With r2SCAN, we obtain for LaGa2N3 [Cmc21] an enthalpy of formation of -0.91 eV/atom.
With r2SCAN+rVV10, we obtain for TiO(SeO3) [P212121] (remark: without LO-TO splitting) a highest phonon wavenumber at q = 0 (without LO–TO splitting) of 875 cm-1.
Calculations on Mn4Si7 [P-4c2] (temperature: 300) with Boltzmann equation in PET-MAD, on a structure that the potential relaxed and DFT didn't yield a directionally averaged lattice contribution to the thermal conductivity at room temperature (MLFF + BTE) of 2.32 W/(m·K), a lattice thermal conductivity along the most conductive direction at room temperature from the Boltzmann transport equation with a machine-learned potential of 2.61 W/(m·K), a lattice contribution to the thermal conductivity at room temperature, minimized over direction (Boltzmann equation, ML interatomic potential) of 1.75 W/(m·K), an anisotropy factor κ_lat(max)/κ_lat(min) at room temperature from the BTE with MLIP force constants of 1.49, a direction-averaged LTC in the isotopically pure limit at room temperature (MLP-based phonon BTE) of 2.33 W/(m·K) and a mean frequency-normalised phonon linewidth at room temperature from MLIP-based Boltzmann transport of 2.90 %. When MnSi1.75 (alloy) is measured, the thermal conductivity is 3.25 W/(m K) (single crystal, along a, lattice part, Wiedemann-Franz carrier part subtracted).
With AMSET without the carriers' screening of phonons (r2SCAN's bands fitted to HSE06's, with spin-orbit coupling), we obtain for RbCuHfS3 [Cmcm] (temperature: 900, bands: hse06, carriers: electrons, doping: 19) an n-type Seebeck coefficient S (10¹⁹ cm⁻³, 900 K, AMSET) of -519 uV/K, an AMSET-calculated power factor (PF) at 900 K, maximised over electron concentration of 8.0 μW/(cm K²), a peak n-type thermoelectric power factor S²σ at 900 K along the most favorable axis, from AMSET of 23.4 μW/(cm K²), an AMSET peak σS² along the most favourable axis divided by σS² along the least favourable axis at equal n-type doping and 900 K of 888.3 and a maximum figure of merit zT under electron doping at 900 K using an assumed lattice thermal conductivity of 0.52.
Calculations on Cs4ZnP2 [R-3m] with HSE06 yield a volume of 43.7 A^3/atom.
With r2SCANh, we obtain for RhVO4 [P21] an enthalpy of formation of -1.87 eV/atom.
Calculations on Zr5ReOs4 [P4/mmm] (ISPIN = 1) with r2SCAN yield a volume of 17.6 A^3/atom.
With r2SCAN, we obtain for Dy2FeB6 [Pmma] an enthalpy of formation of -0.59 eV/atom.